When monoclinic ordered GeS0.5Te0.5 in No. 8 ((100) biaxial strain, ε∥ = +1.5%, ε⊥ = 0) is calculated with DFT (LDA), the E(ε) − E(0) is 4.192 meV per atom and the direction-averaged in-plane stress σip (positive for tension) is 2.018 GPa. We ran PBEsol+DMFT on tetragonal FeNNi2Zn in No. 123 and found that its largest long-lived d-shell local moment in the paramagnetic state is 1.826 μ_B and its largest instantaneous d-shell magnetic moment is 2.296 μ_B. When BeHg4SSe4 in R3m is calculated with DFT-PBEsol, the E_f is -0.25 eV per atom. When trigonal AlCuNiZr in No. 164 is calculated with DFT-PBEsol, the elastic constant C33 is 251.2 GPa, the elastic constant C44 is 64.59 GPa, the ν_VRH is 0.292, the polycrystalline longitudinal sound velocity is 6.012 km s⁻¹, the transverse sound velocity vt of the polycrystalline aggregate is 3.256 km s⁻¹ and the ΘD (elastic) is 442.1 K. When orthorhombic Al3Ti2Zn in No. 65 is calculated with DFT-PBEsol, the bulk modulus B0 is 115 GPa. When triclinic F6HHfNa in No. 1 is calculated with DFT-PBEsol, the mean atomic volume is 13.7 Å^3/atom. We ran DFT (LDA) on cubic CdH6Sr2 in No. 225 and found that its electron effective mass m* is 0.43 m₀. We ran DFT (LDA) on scheelite-type MoO4Sr in No. 88 and found that its calculated band gap is 3.62 eV. When monoclinic ordered Sc0.5In0.25Ga0.25N in No. 12 is calculated with DFT (r2SCAN) (remark: without LO-TO splitting), the ω_max(Γ) is 641 cm^-1. We ran DFT (r2SCAN) on orthorhombic AgAl2Ru2Ti in No. 65 (at the lattice parameters of TiRu2RhAl2) and found that its mean nearest-neighbour distance is 2.560 Å and its average distance from the Ag site to its 8 nearest neighbors is 2.649 Å. We ran DFT-PBEsol on orthorhombic AlZr5 in No. 65 (remark: without LO-TO splitting) and found that its ω_max(Γ) is 252 cm^-1. When monoclinic Ga2Na2OSe3 in No. 5 (uniaxially strained by -1% along [010]) is calculated with DFT (r2SCAN), the E(ε) − E(0) is 0.297 meV per atom and the uniaxial tensile stress (negative in compression) is -0.424 GPa. We ran DFT (r2SCAN) on orthorhombic ordered Cd0.25Mg0.75S in No. 25 (remark: without LO-TO splitting) and found that its ω_max(Γ) is 359 cm^-1. When Zr3NiIn2 in P-3m1 is calculated with DFT (r2SCAN), the E_f is -0.20 eV per atom. When trigonal AgSSeY in No. 156 (SL with (m, n) = (1, 1)) is calculated with DFT-PBEsol, the average high-frequency dielectric constant is 8.181, the n_avg (long-wavelength limit, mean over directions) is 2.860 and the birefringence (ne − no) is -0.054. When rhombohedral Br2CY2 in No. 166 (shear strain of +1.2% between the [11-20] and [0001] directions) is calculated with HSE06+D3, the calculated minimum vertical band gap is 1.703 eV, the E(ε) − E(0) is 0.056 meV per atom and the shear stress component is 0.054 GPa.